Computed values

[r2SCAN meta-GGA] cubic AgPd₂Ge (Fm3̄m, No. 225): average DOS within approximately ±0.2 eV of the Fermi level = 0.415 states/eV per atom, average electron speed at the Fermi level = 8.141 10⁵ m/s
[r2SCAN meta-GGA] monoclinic RuCoNi₂Si₈ (P2/m, No. 10): average DOS within approximately ±0.4 eV of the Fermi level = 0.232 states/eV per atom